Computed values

lithium silver oxide Li2Ag4O3 (space group C2/m, No. 12); DFT-HSE06; computed VBM–CBM gap: 2.04 eV
LiB3O5 (lithium triborate) (space group P1, No. 1); DFT-HSE06; computed VBM–CBM gap: 8.47 eV; vs expt.: LiB3O5 (Pna21): optical gap 8.0 eV (single crystal, absorption edge at 155 nm)